Calculated properties

HfSiO4 (I41/amd), La on Hf's site, charge 0, spin 1/2, about C1 symmetry, nucleus: Hf with 8 O at 2.03 to 2.30 Å, 2.09 Å from the atom with the most spin by HSE06 (remark: the defect's images may have set the spin's place; the isotropic part lacks core polarization) -> smallest-magnitude principal value of the ¹⁷⁷Hf hyperfine tensor -16.7 MHz, hafnium-177 hyperfine interaction tensor eigenvalue with the middle absolute value -17.6 MHz, largest-magnitude principal value of the ¹⁷⁷Hf hyperfine tensor -18.9 MHz
monoclinic HfO2 (P21/c), Y–S complex (Y_{Hf}–S_{O}), charge 0, spin 1/2, on the O site with 3 Hf at a mean 2.08 Å, about C1 symmetry, nucleus: Hf with 6 O at 2.07 to 2.19 Å and 1 S at 2.46 Å, 2.46 Å from the atom with the most spin by HSE06 (remark: this charge is never the stable one; the isotropic part lacks core polarization) -> smallest-magnitude principal value of the ¹⁷⁷Hf hyperfine tensor -12.5 MHz, hafnium-177 hyperfine interaction tensor eigenvalue with the middle absolute value -13.1 MHz, largest-magnitude principal value of the ¹⁷⁷Hf hyperfine tensor -14.9 MHz